At the RPBE//r²SCAN+rVV10 level, a neutral Te atom on P's site in H-covered GaP(001)-2×2 (one H atom per surface dimer, 1.18 nm² supercell) (remark: r2SCAN+rVV10 missed its lab check; includes a rearrangement of the surface) shows a segregation energy from the ninth atomic layer to the top atomic layer (a covered site) (negative if favourable) of -0.87 eV.